Simulation summary

## trigonal HfZr3STe7 in No. 156, at p = 6 GPa
r2SCAN+rVV10 results
density of states within about 0.4 eV of the Fermi energy: 0.289 states/eV per atom

## NbTa3Co7Cu in P3m1, +3% shear strain between [1-100] and [0001]
PBEsol results
density of states within about 0.4 eV of the Fermi energy: 1.341 states/eV per atom
spin polarization near the Fermi level: -7.70 %
largest local spin magnetic moment μ_spin: 0.754 Bohr magnetons
energy difference ΔE with respect to the unstrained lattice: 2.359 meV atom⁻¹
shearing stress (τ): 2.062 GPa